r2SCAN gives Sc at the Zr position (Sc$_{\mathrm{Zr}}$) in PbZrO$_{3}$ (lead zirconate) [Imma] (1 in 6) a length of lattice vector a of 5.839 Å, a unit cell dimension b of 8.180 Å, a c-axis lattice parameter of 5.866 Å, a doped-site bond distance d$_{avg}$, averaged over the 6 nearest neighbours of 2.114 Å and a ΔV$_{atom}$/V$_{atom}$ of -1.004 %.

PBEsol gives the (100) surface of InAu3Sn [Pmmn] (11.1 Å film) an electron work function of 4.46 eV.